compound & space group & case & theory & remark & result \\
\hline
CaMgGa2 & Fm-3m & - & PET-OMAD-S (machine-learned potential) & - & shear modulus (Hill average) 18.82 GPa; Young's modulus (Hill average) 49.29 GPa; elastic constant C11 57.18 GPa; elastic constant C12 36.14 GPa; elastic constant C44 27.77 GPa; Poisson's ratio (Hill average) 0.310 \\
indium gallium antimonide InGaSb₂ & C222 & Si atom occupying an In lattice site, substitution level 1/8 & OFR2 & doubtful: it includes the strain energy of another functional's geometry & substitution energy 0.94 eV \\